Within r2SCAN+rVV10, the short-circuited Rh/o-Hf₀.₅Zr₀.₅O₂/Rh heterostructure (polar Pca2_1 phase, all layers (111)-oriented) (6 cation planes thick, ordered alloy, fcc Rh strained to fit the film, abrupt single-domain model, polarization counted from cubic fluorite, polarized from bottom to top, with one O vacancy just above cation plane 1 from the bottom (by its place in the cubic fluorite), on a site that is threefold in the bulk, one per 45 Å², neutral cell, planes counted from the interface that the polarization points away from) (remark: not checked against measurements; the vacancy moved to another sort of site, and these values are for that one) is found to have a plane-resolved DOS at E = E_F in cation plane no. 1 of 0.068 per eV per cation, a plane-resolved DOS at E = E_F in cation plane no. 2 of 0.0038 per eV per cation, a plane-resolved DOS at E = E_F in cation plane no. 3 of 0.00019 per eV per cation, a plane-resolved DOS at E = E_F in cation plane no. 4 of 0.00024 per eV per cation, a plane-resolved DOS at E = E_F in cation plane no. 5 of 0.0044 per eV per cation and a plane-resolved DOS at E = E_F in cation plane no. 6 of 0.080 per eV per cation.